amorphous phase of InGaZnO4 (270 K/ps quench), hydroxyl's O at interstitial H (charge -1; with two electrons trapped on metals) by LAK ΔSCF on r2SCAN geometries (remark: a learned potential made the glass; some sites may ionize in a larger cell; some sites aren't minima in HSE06; most sites include a lasting rearrangement of the glass; most sites are probably less stable than at charge +1) => 1σ spread of the O 1s core-level binding-energy shift over 32 sites 0.54 eV
amorphous In-Ga-Zn oxide (In:Ga:Zn = 2:3:1), O atom (of those within 4 Å) whose 1s level changes most at an O vacancy (charge +2) by r2SCAN ΔSCF (remark: not checked against measurements; a learned potential made the glass; some sites include a lasting rearrangement of the glass) => 1σ spread of the O 1s core-level binding-energy shift over 7 sites 0.38 eV